Calculated properties

Q: What does ωB97M-V//r2SCAN+rVV10 give for the reaction Mo(CO)6 → MoC6O6* (in which its C bonds to the surface's O) on bare a-HfO2 (A = 1.19 nm² per cell) (remark: not checked against measurements; one patch of a glass that a learned potential made)?
A: The E(adsorbed products) − E(separated reactants) is -1.23 eV.